r²SCAN+SOC gives the (0001) surface of hexagonal RuRh3 (P63/mmc) (4.3 Å film) (remark: doubtful) a DOS within ~0.2 eV of EF of 1.854 states/eV per atom.
GGA-PBEsol predicts that Mn substituting for Co in YbCo2 (Fd-3m) (1 in 16) has a spin polarisation near the Fermi level of -55.41 %.
r²SCAN+SOC predicts that a neutral Pt vacancy (site 5 of 5) in La2Pt8P (Cm) (33-atom cell) has a DOS within ~0.4 eV of EF of 0.456 states/eV per atom.
PBEsol+DMFT gives tetragonal Ti3Fe2Zn (P4/mmm) a long-time d-shell moment in the paramagnet (maximum over sites) of 0.176 μB, a largest equal-time local magnetic moment of any d shell of 1.686 μB and an effective mass enhancement of 1.280.
GGA-PBEsol gives the (100) surface of orthorhombic Au2Zn2Al (Cmc21) (8.7 Å film) a workfunction of 4.69 eV.
r²SCAN predicts that orthorhombic Sc6Ru5Ag (Immm) has an atomic volume of 16.8 Å³/atom.
r²SCAN+SOC predicts that Cu substituting for Ag in La2AgBi (P4/mmm) (1 in 8) has a DOS within ~0.4 eV of EF of 0.846 states/eV per atom.
DFT-LDA gives a neutral H vacancy (site 1 of 3) in tetragonal LiYB4H16 (P-42m) (44-atom cell) a net μ_spin per cell of 1 μB and a largest local magnetic moment (spin contribution) of 0.119 μB.
MACE-MPA-0 (machine-learned potential) predicts that hexagonal RhZn2Al6 (P-62m) has a minimum optical phonon frequency ω_min at the Γ point (imaginary modes negative) of 77.49 1/cm.
r²SCAN+D3(BJ)-ATM gives the (11-20) surface of hexagonal Ca5Mg (P-6m2) (7.6 Å film) a γ_surf of 0.56 J m-2.
vdW-DF3-opt2 predicts that Sn5Ge7 (P2) has a DOS within ~0.4 eV of EF of 0.107 states/eV per atom.
SG4 predicts that monoclinic Zn2Sn2SiGeO10 (C2) (remark: doubtful) has a hole conductivity effective mass (directional harmonic mean) of 1.470 m_0.
GGA-PBEsol predicts that the (010) surface of orthorhombic Fe6PdNi5 (Cmmm) (10.6 Å film) has a DOS within ~0.2 eV of EF of 0.870 states/eV per atom, a spin polarisation near the Fermi level of -55.50 % and a largest local magnetic moment (spin contribution) of 2.958 μB.
BLYP+SOC predicts that the (11-20) surface of hexagonal CeGa2 (P6/mmm) (6.3 Å film) has a workfunction of 3.56 eV.
HSE gives the (010) surface of monoclinic TiWO5 (Cm) (5.7 Å film) a mean NN distance of 1.760 Å, a film thickness t from the outermost nuclear positions of 5.664 Å and a minimum atomic pair distance r_min of 1.664 Å.
SevenNet-0 (machine-learned potential) predicts that the (110) surface of VRhSb (F-43m) (4.2 Å film) has a γ_surf of 1.21 J m-2.